Calculated properties

We ran HSE06 on Ba2CaIn2P4 (barium calcium indium phosphide) (C2/m) and found that its computed least direct gap is 1.15 eV and its computed band gap with spin-orbit coupling is 1.14 eV.